Calculated properties

ordered Hf0.5Zr0.5O2 in Pc, lanthanum-yttrium pair (La_Hf–Y_Hf), polar orthorhombic phase, Hf and Zr in alternate (001) planes, charge -1, spin 1/2, about C1 symmetry, nucleus: Zr with 7 O at 2.04 to 2.30 Å, 4.04 Å from the atom with the most spin by r2SCAN on HSE06 geometries (remark: this charge is never the stable one; the isotropic part lacks core polarization; in a test radical the isotropic part was over 25% off the all-electron value) => axial hyperfine parameter b of ⁹¹Zr (defined by A∥ = a + 2b) -5.60 MHz
monoclinic ZrO2, chlorine-yttrium pair (Cl_O–Y_Zr), charge +1, spin 1/2, on the O site with 3 Zr at a mean 2.09 Å, about C1 symmetry, nucleus: Zr with 6 O at 2.02 to 2.30 Å and 1 Cl at 2.47 Å, 2.3 Å from the atom with the most spin by r2SCAN on HSE06 geometries (remark: this charge is never the stable one; the isotropic part lacks core polarization; in a test radical the isotropic part was over 25% off the all-electron value) => axial hyperfine parameter b of ⁹¹Zr (defined by A∥ = a + 2b) -0.43 MHz